| Compound | System | Theory | Remark | O 1s BE (vs. E_vac of the adsorbate-free surface, one-point calibration to experiment) [eV] | O 1s BE shift from the substrate signal [eV] |
|---|---|---|---|---|---|
| a-SiO₂ (4.1 Si-CH₃/nm²) | surface O atom (bonded to 2 Si; 2.8 Å below the adsorbate-free surface's top heavy atom) beside reacted RuO4 (turned into CH3O4Ru (with CH3 from the slab, on Si)), coverage 0.69 per nm² | HSE06 ΔSCF on r2SCAN+rVV10 geometries | its lab check passed, but had no case like this; one small patch, and a learned potential made the glass; other products may be lower | 537.30 | 0.02 |
| amorphous HfO2 with 6.7 OH per nm² | O atom (in Cl2HHfO; bonded to H and Hf, and to Hf of the surface; accepting an H bond from O) of the adsorbed product of the step O-HfCl3* + H2O → O-HfCl2(OH)* + HCl (earlier: HfCl4 binds at O-H and loses Cl as HCl), coverage 0.84 per nm² | PBEsol ΔSCF on r2SCAN+rVV10 geometries | its lab check passed, but had no case like this; one small patch, and a learned potential made the glass; the product may have lower forms | 536.46 | 1.95 |